| crystal | space group | functional | result |
|---|---|---|---|
| SmCoGa5 | P4/mmm, tetragonal | DFT-r2SCAN | average interband ε₂ between 800 and 2500 nm 28 |
| TlCdScF6 | Imma, orthorhombic | DFT-r2SCAN | effective electron mass in the b direction 1.0 m0; electron effective mass along a 1.8 m0; electron effective mass along c 2.3 m0 |